* LaPd4Cu [Cmmm]: r2SCAN unscreened plasma energy of free electrons 3.83 eV, least unscreened plasma energy over polarisations 3.36 eV, lowest plasmon 7.35 eV, sunlight absorbed by an opaque piece 42 %, daylight through a 10 nm film 20 %, width of hyperbolic range 0.00 eV
* SrPdAl [Pbcm, orthorhombic]: r2SCAN interband ε2 (0.5 eV) 58, interband ε2 (0.75 eV) 38, interband ε2 (1 eV) 29, interband ε2 (1.25 eV) 23, interband ε2 (1.5 eV) 19, interband ε2 (2 eV) 17
* NaAgIrCl₆ [P3̄1c, trigonal]: r2SCAN net moment 0.11 μB per atom
* Na3IBr6 [P21/c]: r²SCAN+rVV10 volume 30.4 Å³ per atom
* Ca₂YW₂O₈(AsO₄) [I4₁/a, tetragonal]: r2SCAN elastic constant (C11) 187 GPa, elastic constant (C12) 104 GPa, elastic constant (C13) 68.5 GPa, elastic constant (C33) 159 GPa, elastic constant (C44) 31.8 GPa, elastic constant (C66) 69.3 GPa
* Sr2YBiO6 [P21/c]: r2SCAN elastic constant (C44) 72.0 GPa, elastic constant (C55) 62.2 GPa, elastic constant (C66) 76.3 GPa, elastic constant (C15) -0.5 GPa, elastic constant (C25) 4.4 GPa, elastic constant (C35) -5.7 GPa
* SrRhGa [P4/nmm, tetragonal]: r2SCAN absorption of a small sphere in water (400 to 700 nm) 22 μm²/μm³, absorption of a small sphere in water (700 to 1350 nm) 5.4 μm²/μm³
* Ti₄AgC₃ [P6₃/mmc, hexagonal]: r2SCAN mean Bader basin volume (Ti) 8.9 Å³, mean Bader basin volume (Ag) 23.5 Å³, mean Bader basin volume (C) 12.8 Å³
* V4MoMn5 [P4/mmm]: r2SCAN plasma frequency 4.12 eV, rms Fermi velocity 3.45 ×10⁵ m/s, resistivity times mean free path 11.2 ×10⁻¹⁶ Ω m², lowest plasma frequency 3.61 eV, highest plasma frequency 4.34 eV, resistivity times mean free path along best axis 9.93 ×10⁻¹⁶ Ω m²
* YScNi₂Al [Imm2, orthorhombic]: r2SCAN unscreened plasma energy of free electrons 3.92 eV, least unscreened plasma energy over polarisations 2.50 eV, lowest plasmon 14.04 eV, plasmonic quality −ε1/ε2 at 633 nm 0.16, sunlight absorbed by an opaque piece 40 %, daylight through a 10 nm film 28 %
* La₃PtGa₅O₁₄ [P321, trigonal]: r²SCAN shifted to the HSE06 gap onset of direct absorption at 1 per μm 4.40 eV, calculated onset above band gap 0.22 eV, onset of direct absorption at 10 per μm 5.63 eV, direct absorption at 589 nm 0.00 per μm, efficiency of an ideal solar cell 0.5 μm thick by direct absorption 0.0 %
* La2MgMoO6 [P-1]: r²SCAN+U mean Bader basin volume (La) 18.0 Å³, mean Bader basin volume (Mg) 4.4 Å³, mean Bader basin volume (Mo) 10.1 Å³, mean Bader basin volume (O) 12.7 Å³